We ran scalar-relativistic r2SCAN on a two-atom system of uncharged Be and P in free space (lowest electronic state found, spin-unrestricted) and found that its ⟨S²⟩(R = 0.3 Å) is 0.76, its ⟨S²⟩(R = 0.35 Å) is 0.75, its ⟨S²⟩(R = 0.4 Å) is 0.75, its ⟨S²⟩(R = 0.45 Å) is 0.75, its ⟨S²⟩(R = 0.5 Å) is 0.76 and its ⟨S²⟩(R = 0.6 Å) is 0.76.